| Compound | Symmetry | Case | Theory | Remark | Result | measured |
|---|---|---|---|---|---|---|
| ordered In0.8Al0.2N | R3m, No. 160 | Se_N (site 5 of 5), 1 in every 15 substituted | HSE | - | computed widest DOS gap near the Fermi level EF 0.588 eV; computed E_gap (HOMO-LUMO) 0.000 eV | - |
| NaLiZnO2 | P3m1, No. 156 | Ca_Na, 1 in every 9 substituted | GGA-PBEsol | - | computed widest DOS gap near the Fermi level EF 1.625 eV; computed E_gap (HOMO-LUMO) 0.000 eV | - |
| Pb7SSe2Te4 | P1, No. 1 | Cl_Te (site 4 of 4), 1 in every 8 substituted | HSE | - | computed widest DOS gap near the Fermi level EF 0.700 eV; computed E_gap (HOMO-LUMO) 0.000 eV | - |
| MgLa2SiO6 | R-3, No. 148 | Cu_Mg, 1 in every 7 substituted | r²SCAN+rVV10 | doubtful: the run may have ended in a false, metastable or unconverged electronic or spin state | computed widest DOS gap near the Fermi level EF 2.836 eV; computed E_gap (HOMO-LUMO) 0.000 eV | - |
| RbHg2InTe4 | I222, No. 23 | V_Rb (q = 0), periodic cell with 32 atoms | HSE | - | computed widest DOS gap near the Fermi level EF 1.637 eV; highest spin magnetic moment among all atomic sites 0.069 μB | - |
| K3NaAu2Sb2 | Pm, No. 6 | Cd_Au, 1 in every 8 substituted | HSE | - | computed widest DOS gap near the Fermi level EF 0.923 eV; computed E_gap (HOMO-LUMO) 0.000 eV | - |
| Al4P3As | P3m1 | Si substituting for As, 1 in 4 | B3LYP | doubtful | computed widest DOS gap near the Fermi level EF 1.850 eV; net μ_spin per cell 0.000 μB; highest spin magnetic moment among all atomic sites 0.000 μB | - |
| AgAlTe2 | I-42d | P substituting for Al, 1 in 8 | GGA-PBEsol | - | computed widest DOS gap near the Fermi level EF 0.807 eV; computed E_gap (HOMO-LUMO) 0.807 eV | undoped AgAlTe2 (chalcopyrite, I-42d): band gap 2.2 eV |
| GaAl5P6 | R3 | neutral P vacancy (site 2 of 4), 48-atom cell | B1WC | - | computed widest DOS gap near the Fermi level EF 1.368 eV; computed E_gap (HOMO-LUMO) 0.785 eV; net μ_spin per cell 1 μB; highest spin magnetic moment among all atomic sites 0.128 μB | - |
| La2YLu3O9 | P3m1, No. 156 | - | HSE03 | - | computed widest DOS gap near the Fermi level EF 5.156 eV; computed E_gap (HOMO-LUMO) 5.156 eV | - |
| Li2MgCoF6 | R3, No. 146 | - | DD-r²SCANH | - | computed widest DOS gap near the Fermi level EF 9.904 eV; computed E_gap (HOMO-LUMO) 9.904 eV; highest spin magnetic moment among all atomic sites 2.781 μB | - |
| BaLa2Te4 | Cmcm | Bi substituting for Te (next to 2 Ba and 2 La), 1 in 16 | HSE | - | computed widest DOS gap near the Fermi level EF 0.818 eV; computed E_gap (HOMO-LUMO) 0.818 eV; net μ_spin per cell 1 μB; highest spin magnetic moment among all atomic sites 0.468 μB | - |
| Ge4SSe2Te | - | Sb_Se (site 1 of 2) in a sheet, 1 in every 8 substituted | r²SCAN | doubtful: it relaxed to a cell whose proportions differ from the given one's by over 8% | computed widest DOS gap near the Fermi level EF 1.142 eV; computed E_gap (HOMO-LUMO) 0.000 eV | - |
| Tl2ZrBr6 | R-3 | Hf substituting for Zr, 1 in 4 | rMGGAC | - | computed widest DOS gap near the Fermi level EF 3.057 eV; computed E_gap (HOMO-LUMO) 3.057 eV | - |
| ZnSiO3 ilmenite | - | Sn_Si, dopant: Sn, 12.5% | HSE | - | computed widest DOS gap near the Fermi level EF 5.330 eV; computed E_gap (HOMO-LUMO) 5.330 eV | - |
| GaAl5As3Sb3 | Pm, No. 6 | Sb_Ga (q = 0), periodic cell with 48 atoms | HSE | - | computed widest DOS gap near the Fermi level EF 0.464 eV; computed E_gap (HOMO-LUMO) 0.404 eV | - |
| AgIn2AsS2 | I-4m2, No. 119 | - | HSE | - | computed widest DOS gap near the Fermi level EF 0.799 eV; computed E_gap (HOMO-LUMO) 0.799 eV | - |
| Cu2ZnSiSe2Te2 | C2, No. 5 | - | GGA-PBEsol | - | computed widest DOS gap near the Fermi level EF 0.344 eV; computed E_gap (HOMO-LUMO) 0.344 eV | - |
| Ga7P6As | R3, No. 146 | - | DD-r²SCANH | - | computed widest DOS gap near the Fermi level EF 2.356 eV; computed E_gap (HOMO-LUMO) 2.356 eV | - |
| ZnSiN2 | R3m, No. 160 | Zn_i (q = 0), periodic cell with 28 atoms | HSE06+D3(BJ) | - | computed widest DOS gap near the Fermi level EF 2.494 eV; computed E_gap (HOMO-LUMO) 2.494 eV | - |
| Pb6SSe2Te3 | P3m1, No. 156 | V_Pb (q = 0) (site 4 of 6), periodic cell with 36 atoms | HLE17 | - | computed widest DOS gap near the Fermi level EF 1.240 eV; computed E_gap (HOMO-LUMO) 0.000 eV | - |
| brownmillerite Ca2Al2O5 | - | Re_Al (4-fold site), 1 in every 8 substituted | HSE | - | computed widest DOS gap near the Fermi level EF 1.999 eV; computed E_gap (HOMO-LUMO) 1.999 eV; net μ_spin per cell 2 μB | - |
| ordered CdS0.375Se0.625 | P3m1, No. 156 | As_Se (site 2 of 5), 1 in every 15 substituted | HSE | doubtful: differences from other cells or methods may come from unequal k-meshes, smearings or other settings | computed widest DOS gap near the Fermi level EF 1.181 eV | - |
| Y3Sc3In2N8 | Pm, No. 6 | Sc_i (q = 0), periodic cell with 32 atoms | SOGGA11 | - | computed widest DOS gap near the Fermi level EF 0.906 eV; computed E_gap (HOMO-LUMO) 0.000 eV | - |